Calculated properties

Q: What does GW (G₀W₀@r²SCAN) give for CdGeBr4 in C2/m?
A: The theoretical energy gap is 3.77 eV.

Task: estimate the GGA-PBEsol result for Mn3VCr3Ru in Pmmm (remark: doubtful).
Answer: calculated density 8.375 g cm⁻³, average nearest-neighbor distance 2.441 Å, a 2.866 Å, cell parameter along the b axis 4.049 Å, c lattice constant 8.079 Å and V–neighbour distance averaged over the 8 closest atoms 2.492 Å